Relaxed structures from a DFT study of the etch step XeF2(g) → F (on 1 Ru) + XeF (on 2 Ru) (XeF2 breaking its Xe-F bond) on bare Ru(10-10)

They can include metastable forms and reference structures, such as a clean host or a free molecule. Learned potentials proposed many of the starting structures, and made any amorphous part.

A slab (Ru64, net moment 3.9 μB), relaxed in r2SCAN+rVV10 with the first 32 atoms held:
64
Lattice="10.788 0 0 -5.394 8.5036 0 0 0 27.5" pbc="T T F"
Ru 0 1.063 6
Ru 2.697 1.063 6
Ru 5.394 1.063 6
Ru 8.091 1.063 6
Ru -2.697 5.315 6
Ru 0 5.315 6
Ru 2.697 5.315 6
Ru 5.394 5.315 6
Ru -1.349 3.189 6.779
Ru 1.349 3.189 6.779
Ru 4.046 3.189 6.779
Ru 6.743 3.189 6.779
Ru -4.045 7.441 6.779
Ru -1.348 7.441 6.779
Ru 1.349 7.441 6.779
Ru 4.046 7.441 6.779
Ru 1.349 1.063 8.336
Ru 4.045 1.063 8.336
Ru 6.743 1.063 8.336
Ru 9.44 1.063 8.336
Ru -1.349 5.315 8.336
Ru 1.349 5.315 8.336
Ru 4.046 5.315 8.336
Ru 6.743 5.315 8.336
Ru 0 3.189 9.114
Ru 2.697 3.189 9.114
Ru 5.394 3.189 9.114
Ru 8.091 3.189 9.114
Ru -2.697 7.441 9.114
Ru 0 7.441 9.114
Ru 2.697 7.441 9.114
Ru 5.394 7.441 9.114
Ru 0 1.063 10.699
Ru 2.697 1.064 10.7
Ru 5.394 1.063 10.699
Ru 8.091 1.063 10.7
Ru -2.697 5.315 10.7
Ru 0 5.314 10.699
Ru 2.697 5.315 10.7
Ru 5.394 5.314 10.698
Ru -1.346 3.189 11.472
Ru 1.346 3.189 11.472
Ru 4.048 3.189 11.472
Ru 6.74 3.189 11.472
Ru -4.048 7.441 11.472
Ru -1.346 7.441 11.471
Ru 1.346 7.441 11.472
Ru 4.048 7.441 11.472
Ru 1.349 1.063 13.011
Ru 4.045 1.063 13.011
Ru 6.743 1.063 13.012
Ru 9.44 1.063 13.011
Ru -1.348 5.315 13.011
Ru 1.349 5.315 13.012
Ru 4.046 5.315 13.01
Ru 6.742 5.315 13.011
Ru 0 3.188 13.69
Ru 2.697 3.189 13.69
Ru 5.395 3.187 13.69
Ru 8.091 3.19 13.69
Ru -2.698 7.441 13.69
Ru 0.001 7.44 13.69
Ru 2.697 7.442 13.691
Ru 5.394 7.44 13.691
